Calculated properties

α-quartz SiO2 [P3221], F on O's site next to a vacancy of O, net spin 0 μB at charge +1 and 1 μB at charge 0 | HSE06 (remark: such values missed their lab check) | relaxation energy (charge +1, from the geometry of charge 0): 2.11 eV | relaxation energy (charge 0, from the geometry of charge +1): 2.41 eV
SMoSe/SeMoS bilayer of Janus MoSSe in the AbA BcB configuration, at +2% biaxial strain, sites lettered from the bottom, anions in capitals | optB86b-vdW (remark: not checked against measurements) | electrostatic potential step (vacuum above minus below): -46.0 mV | interlayer shear mode of rigid layers: 19.2 cm-1 | interlayer breathing mode of rigid layers: 31.9 cm-1 | splitting of the top two valence bands at K: 53 meV | mean electrostatic potential at the upper layer's atoms minus the lower's: -43.6 mV
adsorbed SiF₃I on ZrSi₂(021) (axes c < a < b) with Si termination | rev-vdW-DF2 | shortest bond from adsorbate I to surface Zr: 3.20 Å | longest F-Si bond length within the adsorbate: 1.59 Å | Si-I bond length within the adsorbate: 2.48 Å
Si-H bond scission in SiF₃-H by HF₂⁻ with NH₄⁺ in water, 3 further explicit waters, etchant at 1 mol/L, its parts already together, associative path | ωB97M-V/SMD//B3LYP-D4 (remark: this method missed its lab check; no saddle was found, so a constrained structure stands in for it) | Gibbs energy of the first transition state relative to the separated reactants (Si-O forms and H transfer, 25 °C): 31.7 kJ/mol
amorphous GeSe network, reaction Ge-Ge + NH3 → Ge-NH2 + H-Ge of one molecule with one Ge-Ge bond, at one 2.64 Å bond picked as typical, with the attacked Ge bonded to 2 Se and 1 Ge, and the leaving Ge to 2 Se and 2 Ge at angles of 109°, 111° and 131° to the bond | rev-vdW-DF2 on r2SCAN+rVV10 geometries (remark: the same calculation in r2SCAN+rVV10 missed its lab check on reaction energies; a learned potential made the glass; other bonds change too; includes a lasting rearrangement of the glass) | reaction energy (from the free gas and the empty glass, negative if favourable): 2.00 eV
Ru(0001)-(2×2)-O (hcp hollow, 1/4 ML), band of the skeletal bend at CH bonded to two C and Pt (mixed with the symmetric Pt-C stretch of CH3 bonded to Pt; the higher in wavenumber of 2 such; one mode per cell) at the reacting site after the step Pt(MeCp)Me3 → Pt(MeCp)Me2* + Me*, 1.0 nm² cell | r2SCAN+rVV10 (remark: such values missed their lab check in r2SCAN+rVV10; the product may have lower forms) | harmonic wavenumber: 560 cm-1 | harmonic wavenumber with D in place of H: 507 cm-1
CH2CHCCCHCHC adsorbed on Ir(100) | r2SCAN+rVV10//rev-vdW-DF2 (remark: the same calculation in rev-vdW-DF2 missed its lab check) | formation energy (against CH4(g) and H2(g)): 5.97 eV
4H-SiC, pair made of a carbon antisite on the silicon site and vanadium on the silicon site, 4H polytype, charge 0, spin 1/2, on the quasi-cubic site of Si and the quasi-cubic site of Si, about C1 symmetry, nucleus: C with 3 Si at 1.87 to 1.88 Å and 1 V at 1.99 Å, 1.99 Å from the atom with the most spin | DD-PBE0 on HSE06 geometries | isotropic ¹³C hyperfine coupling a: -17.3 MHz | axial ¹³C hyperfine coupling b (A∥ = a + 2b): 0.91 MHz | net spin on the atom (in its Voronoi cell): -0.009 electrons
Al₃Ni₂ [No. 164], rhenium diffusion by exchange with a vacancy, on Al's site, paired with a vacancy of Al | optB86b-vdW on r2SCAN geometries (remark: not checked against measurements; the host rearranges differently round the pair and the lone vacancy; in the lowest pair an atom of Ni has filled the Al vacancy and left its own site empty) | solute-vacancy binding energy (positive if they attract): 0.39 eV
F-covered AlN(0001) having three F atoms for each four uppermost Al, ligand transfer F* + BCl3 → Cl* + BFCl2, which hands Cl to a top Al atom (originally bonded to 3 N and 3 F), 1.33 nm² cell | HSE06-D3(BJ)//r2SCAN+rVV10 (remark: not checked against measurements; the polar slab has an unscreened field) | energy of the most strongly bound state found (relative to the separated reactants): -2.95 eV | reaction energy (from the most strongly bound state found to the separated products): 2.22 eV
[WO₂(C₂HO₄)(C₂O₄)(H₂O)]⁻ anion in water, distorted octahedral, singlet, ligand bound by 3 carboxyl O, protonated at carboxyl O; ligand, in any protonation state: oxalate | ωB97M-V/SMD//B3LYP-D4 with no outer waters | lowest Wiberg bond order from W to the ligand's carboxyl O: 0.37 | highest Wiberg bond order from W to the ligand's carboxyl O: 0.57 | lowest Wiberg bond order from W to oxo: 1.70 | highest Wiberg bond order from W to oxo: 1.74 | Wiberg bond order from W to water: 0.21
bare NiSi(010), in the setting Pnma, whose b is the shortest axis, surface Ni atom (bonded to 4 Si, and to C of the adsorbate; 0.2 Å above the adsorbate-free surface's top heavy atom) beside intact adsorbed Cr(CO)6, coverage 0.89 per nm² | RPBE ΔSCF on r2SCAN+rVV10 geometries (remark: its lab check passed, but had no case like this; the thin slab distorts; the surface is metastable, as it has a lower form; at best metastable, as a reacted form is lower) | core-level Ni 2p3/2 binding-energy shift (relative to the substrate's own line): -0.71 eV
distorted form of the adsorbate-free c-TaN(100) surface, C atom (bonded to O and 2 C, and to Ta of the surface) of intact adsorbed acetone, coverage 0.65 per nm² | r2SCAN ΔSCF on r2SCAN+rVV10 geometries (remark: its lab check passed, but had no case like this; the thin slab distorts; the surface is metastable, as it has a lower form; the slab is probably too thin, so it may be 0.4 eV off) | core-level C 1s binding energy (from the Fermi level, calibrated to one measured line): 285.01 eV
amorphous form of Ga₂O₃, Ga atom (bonded to 4 O; 3.40 Å from the defect) at an O vacancy holding one H (charge -1; as H on metal; the missing O was bonded to 3 Ga; nearest metals Ga at 2.0 Å, Ga at 2.0 Å, Ga at 2.6 Å, Ga at 2.7 Å and Ga at 3.0 Å) | r2SCAN (remark: not checked against measurements; a learned potential made the glass; metals trap two of the electrons; without the cell's charged background, about 0.2 eV higher per unit of positive charge; with the core hole its sign may differ) | initial-state Ga 1s binding-energy shift (relative to its element's mean in the defect-free film): -0.03 eV | initial-state Ga 1s binding-energy shift (relative to the same atom without the defect): -0.14 eV
HfO₂ [No. 29], lanthanum-magnesium pair (La_Hf–Mg_Hf), in its lowest form at each charge | HSE06 (remark: its two charges lie on unlike sites or axes; not checked against measurements) | transition level above valence band (0/-1): 0.97 eV | pressure coefficient of the transition level's height above the valence band (0/-1): -6 meV/GPa | pressure coefficient of the transition level's depth below the conduction band (0/-1): 15 meV/GPa
zinc blende GaN with Zn on 4.17% of the cation sites and Ge on 4.17% of the cation sites, stress-free, one quasi-random Ga44Zn2Ge2N48 cell | r2SCAN (remark: not checked against measurements) | energy relative to the wurtzite phase: 19.5 meV per formula unit
ZB InAs, gold on the indium site (Au_In), neutral, 2 unpaired electrons, 1e20 defects/cm³ | r2SCAN + T-matrix and Boltzmann transport (remark: this method missed its lab check; leaves out scattering by the defect's spin or reorientation; the host's gap nearly or wholly closes in this functional; sensitive to a small gap between the defect's levels) | mean phonon-defect scattering rate from the mass change alone (0.5 THz): 0.037 ns⁻¹ | mean phonon-defect scattering rate from the mass change alone (1 THz): 1.8 ns⁻¹ | mean phonon-defect scattering rate from the mass change alone (1.5 THz): 22 ns⁻¹ | mean phonon-defect scattering rate from the mass change alone (2 THz): 9.5 ns⁻¹
free-standing (011) slab of polar orthorhombic (Pca21) ZrO₂ with 6 cation layers, polar axis c, with 3 H2O taken up on each face and 1 × (H⁺ taken off on the positive face and H⁺ added on the negative face) per 38 Å² cell | r2SCAN+rVV10 (remark: not checked against measurements) | mean bond length of OH bound to 3 cations (at the polarization's positive face): 2.28 Å | mean Bader charge of OH bound to 3 cations (at the polarization's positive face): -0.70 e
amorphous In-Ga-Zn oxide (In:Ga:Zn = 4:1:1), Zn atom (bonded to 4 O; 2.31 Å from the defect) at an O vacancy holding two H (charge 0; as two H on metals; the missing O was bonded to 3 In; nearest metals In at 2.1 Å, In at 2.2 Å, In at 2.2 Å, In at 3.0 Å and In at 3.4 Å) | HSE06 on r2SCAN geometries (remark: such values missed their lab check; a learned potential made the glass) | quadrupole coupling C_Q of ⁶⁷Zn: 23.3 MHz
Co [No. 225], argon hopping between interstitial positions, ferromagnetic | r2SCAN on rescaled RPBE geometries (remark: not checked against measurements; the small cell strains the interstitial, raising its energy; the small cell strains the saddle, raising its energy; this functional tends to overestimate metals' moments) | migration barrier for diffusion in three dimensions (without zero-point energy): 0.68 eV | migration barrier for diffusion in three dimensions (with zero-point energy from RPBE): 0.66 eV
amorphous multicomponent oxide with In, Ga and Zn cations in a mole ratio of 10:1:1, In atom (bonded to 5 O; 3.75 Å from the defect) at interstitial H (charge +1; as a hydroxyl; nearest metals In at 2.6 Å, In at 2.6 Å, Zn at 2.7 Å, In at 2.8 Å and In at 3.3 Å) | LAK on r2SCAN geometries (remark: such values missed their lab check, which had only other elements; a learned potential made the glass) | quadrupole coupling C_Q of ¹¹⁵In: 110 MHz
GaAlSb2 [P-4m2], Li on Ga's site, an ordered alloy | HSE06 | distance from the Li atom to its nearest neighbour, Sb (charge -1): 2.60 Å | displacement of the Li atom from the lattice site (charge -1): 0.02 Å
Si–O bond cleavage in Si(OSiH₃)₃-OSiH₃ (a cluster model of SiO₂) by H₃PO₄ together with H₃O⁺ in aqueous solution, 3 further explicit waters, etchant at 1 mol/L, its parts already together, associative path | ωB97M-V/C-PCM//B3LYP-D4 (remark: this method missed its lab check; the change with temperature is unreliable) | log10 of the Eyring rate per bond in s⁻¹ (80 °C, 1 mol/L of preassociated etchant): -2.7 | log10 of the Eyring rate per bond in s⁻¹ (160 °C, 1 mol/L of preassociated etchant): -2.0
the gas-phase ligand exchange AlF3 + Si(CH3)3(N(CH3)2) → Al(N(CH3)2)F2 + SiF(CH3)3 | ωB97M-V//ωB97X-D3(BJ) | Eckart tunneling factor at the highest transition state (100 °C): 1 | Eckart tunneling factor at the highest transition state (200 °C): 1 | Eckart tunneling factor at the highest transition state (300 °C): 1 | Eckart tunneling factor at the highest transition state (400 °C): 1
gaseous VOBr2, name: dibromooxovanadium | binary-encounter-Bethe (BEB) theory on G0W0 levels//ωB97X-D3(BJ) (remark: not checked against measurements) | total electron-impact ionization cross section at 12 eV: 0.314 Å² | total electron-impact ionization cross section at 15 eV: 2.27 Å² | total electron-impact ionization cross section at 20 eV: 5.45 Å² | total electron-impact ionization cross section at 30 eV: 9.35 Å² | total electron-impact ionization cross section at 50 eV: 12.3 Å² | total electron-impact ionization cross section at 70 eV: 12.8 Å²
zircon-type HfSiO₄, fluorine-titanium pair (F_O–Ti_Hf), charge 0, Cs symmetry, local vibrational mode: the only one, mainly a stretch of Si-F, in a phonon gap | r2SCAN | share of the mode's kinetic energy (on the defect's F): 0.55 | share of the mode's kinetic energy (on a Si 1.65 Å from the defect's F): 0.36 | angle of the motion from the c axis (for the defect's F): 63 degrees
Fe_2 on fully CH₃-terminated Si(111) (one CH₃ on each top Si atom), lowest form found, unreacted with the surface | rev-vdW-DF2 (remark: the same calculation in r2SCAN+rVV10 missed its lab check; may include a change of the surface itself; an atom lies within the surface; the lowest form lies wholly beneath the top layer; the flat form isn't level) | binding energy per atom against isolated adatoms (positive if bound): 0.11 eV | energy to detach one atom as an isolated adatom: 0.22 eV
SrO-terminated tetragonal SrTiO₃(001), hydroxylated and reconstructed, with bridging OH (two Sr each) and lattice OH, and F in place of 1.7 OH per nm², reaction OH(surface) + 1/2 F2(g) → F(surface) + 1/2 O2(g) + 1/2 H2(g), 1.21 nm² cell | rev-vdW-DF2//r2SCAN+rVV10 (remark: not checked against measurements) | mean reaction energy (from zero up to this coverage): -1.04 eV
bare W(110) surface, reaction AlHMe2 → AlMe2* + H* (dissociative adsorption), 1.13 nm² cell | RPBE//r2SCAN+rVV10 (remark: not checked against measurements) | adsorption energy before reaction (negative if bound): -1.86 eV | reaction energy (from the separated reactants to the product): -1.91 eV | reaction energy (from the separated reactants to the product, at the best site found): -1.98 eV
ScAl₃ [No. 221], L12 structure, under a constant hydrostatic pressure of 4 GPa, in tension along [100], other stresses relaxed, stress and strain counted from the hydrostatic state | r2SCAN (remark: past the first instability in r2SCAN) | true tensile stress (at 15% tensile strain): 18.8 GPa | true tensile stress (at 17.5% tensile strain): 19.7 GPa | true tensile stress (at 20% tensile strain): 20.9 GPa | true tensile stress (at 22.5% tensile strain): 21.9 GPa | true tensile stress (at 25% tensile strain): 22.6 GPa | true tensile stress (at 27.5% tensile strain): 23.1 GPa
gas-phase reaction of RhCl(CO)₂ with SiHCl₃ giving the oxidative-addition product RhH(SiCl₃)Cl(CO)₂ | ωB97X-D3(BJ) | reaction entropy at 298 K and 1 bar: -174.7 J/(mol K) | zero-point contribution to the reaction enthalpy: 1.6 kJ/mol
rutile (TiO₂), molybdenum on the titanium site (Mo_Ti), charge +1, spin 1/2, about Cs symmetry, nucleus: O with 2 Ti at 1.95 to 2.01 Å and 1 Mo at 1.98 Å, 1.98 Å from the atom with the most spin, mean of 2 alike | r2SCAN on HSE06 geometries (remark: its structure isn't quite that of the measured centre; in a test radical the isotropic part was over 25% off the all-electron value) | isotropic ¹⁷O hyperfine coupling a: -1.86 MHz | axial ¹⁷O hyperfine coupling b (A∥ = a + 2b): -6.11 MHz